Calculations on a (010) surface slab of Cd1 Sb1 Tl1 (about 10 Å thick, with mercury in place of the outermost thallium) with HSE06 hybrid DFT yield a calculated Eg of 0.00 eV.
Calculations on the Ag2 Ba1 In2(100) surface (space group #129) (film 7.2 angstroms in thickness) with HSE06 hybrid DFT yield a calculated Eg of 0.00 eV.
With r2SCAN meta-GGA, we obtain for the F2 Tl1 V1(11-20) surface (space group #166) (film 8.2 angstroms in thickness) a calculated Eg of 0.00 eV.
With optPBE-vdW, we obtain for Au1 Ga2 Pt1 (space group #26) a calculated Eg of 0.00 eV.
Calculations on a (100) film of Ta2WB2 (about 12 Å thick (on the ordered crystal's own axes), with Nb for the outermost Ta) with HSE06 hybrid DFT yield a calculated Eg of 0.00 eV.
Calculations on Mg5Rh6Sn (space group Cmmm) with HSE06 hybrid DFT yield a calculated Eg of 0.00 eV.
Calculations on Ir3Co4 (space group Imm2) with HSE06 hybrid DFT (remark: not the ground state) yield a calculated Eg of 0.00 eV.
Calculations on the Cu1 Te8 V4(001) surface (space group #216) (film 10.7 angstroms in thickness) with r2SCAN meta-GGA yield a calculated Eg of 0.00 eV.
With HSE12s, we obtain for a (010) surface slab of F4 Ni1 Sr1 (approximately 7 Å thick, indexed in the ordered unit cell, with Br on the outermost F sites) a calculated Eg of 5.30 eV.
Calculations on the C1 Ca1 F1 O3 Rb1(11-20) surface (space group #187) (film 7.7 angstroms in thickness) with HSE12 yield a calculated Eg of 5.71 eV.
With HSE12+SOC, we obtain for a two-dimensional crystal of Br2 O2 Pb4 S1 (space group #12) (1 ML) a calculated Eg of 2.51 eV.
Calculations on RhTaO4 (space group P2/c) with GW (G₀W₀@r2SCAN) yield a calculated Eg of 1.76 eV.
With PBEsol+DMFT, we obtain for Au3 Ti2 (space group #129) a calculated Eg of 0.00 eV.
Calculations on the (101) surface of Au5Cu4Ge (space group P4/mmm) (6.1 Å film) with HSE06 hybrid DFT yield a calculated Eg of 0.00 eV.
Calculations on a two-dimensional crystal of ordered Hf0.75Ti0.25S1.5Se0.5 (space group #8) (1 ML) with r2SCAN+D3(BJ) yield a calculated Eg of 0.75 eV.
With HSEsol, we obtain for the (11-20) surface of Mg2Au4AgAl (space group R-3m) (6.8 Å film) a calculated Eg of 0.00 eV.